Calculations on triclinic C24H26Cl2CoN4O16 (P-1, #2) with r2SCAN+rVV10 yield a nearest-neighbour O–Cl distance of 1.44 angstrom and a nearest-neighbour Co–O distance of 2.06 angstrom. With r2SCAN+rVV10, we obtain for C5H5ClCuN2O3 (C2/c) a nearest-neighbour O–H distance of 0.98 angstrom, a nearest-neighbour C–H distance of 1.08 angstrom, a nearest-neighbour C–O distance of 1.23 angstrom, a nearest-neighbour C–N distance of 1.33 angstrom, a nearest-neighbour Cu–N distance of 1.98 angstrom and a nearest-neighbour Cu–Cl distance of 2.23 angstrom.